Calculations on Fe2Ta2Te5Se in Pm with PBEsol+DMFT yield a calculated VBM–CBM gap of 0.00 eV.
With SG4, we obtain for NaIrTe₂ in P3̄m1 a ΔH_f of -0.45 eV/atom.
With PBEsol, we obtain for In2GaNSb2 in P-4m2 a lowest Γ-point phonon frequency excluding acoustic modes (imaginary reported as negative) of 23.45 cm⁻¹.
Calculations on Mg₂NbZn₃ in P4/mmm with HSE06 yield a calculated VBM–CBM gap of 0.00 eV.
Calculations on MgCd2F6 in P-31m with PBEsol yield a V/N of 13.2 Å³/atom.
With BLYP, we obtain for NaLiMg2B2N4 in C222 a static relative permittivity of 5.7.
With BLYP, we obtain for TiPt₂ in I4/mmm (on the lattice of HfPt2) an electronic density of states near the Fermi level (within about 0.2 eV) of 0.782 states/eV per atom and a mean Fermi velocity ⟨v_F⟩ of 2.710 10⁵ m/s.
Calculations on NbPtAg4 in F-43m with PET-OMat-S (machine-learned potential) yield a ΔH_f of 0.31 eV/atom.